Calculated properties

r2SCAN, for the best-conducting or the mean polarisation gives BiTiWO6 [F-43m] an energy of the first plasmon for the polarisation of highest conductivity or averaged over polarisations of 1.79 eV.
r2SCAN+rVV10, for the best-conducting or the mean polarisation predicts that TaC [P6_3/mmc] (remark: above a zero of ε1 at 1.24 eV that is too damped to count) has an energy of the first plasmon for the polarisation of highest conductivity or averaged over polarisations of 23.74 eV.
r2SCAN, for the best-conducting or the mean polarisation gives SrCaNi2H6 [P4/mmm] an energy of the first plasmon for the polarisation of highest conductivity or averaged over polarisations of 1.88 eV.
r2SCAN+rVV10, for the best-conducting or the mean polarisation predicts that NaMgPdAgSb2 [Pmm2] has an energy of the first plasmon for the polarisation of highest conductivity or averaged over polarisations of 2.15 eV.
r2SCAN, for the best-conducting or the mean polarisation predicts that LiMg4Cd4 [P-3m1] has an energy of the first plasmon for the polarisation of highest conductivity or averaged over polarisations of 9.06 eV.
r2SCAN, for the best-conducting or the mean polarisation predicts that La2YO4 [Fd-3m] (remark: above a zero of ε1 at 1.21 eV that is too damped to count) has an energy of the first plasmon for the polarisation of highest conductivity or averaged over polarisations of 10.98 eV.
r2SCAN, for the best-conducting or the mean polarisation gives Cu2MnGe [I4/mmm] an energy of the first plasmon for the polarisation of highest conductivity or averaged over polarisations of 16.96 eV.
r2SCAN, for the best-conducting or the mean polarisation predicts that Li2CaBi2 [P-3m1] (remark: above a zero of ε1 at 3.25 eV that is too damped to count) has an energy of the first plasmon for the polarisation of highest conductivity or averaged over polarisations of 9.91 eV.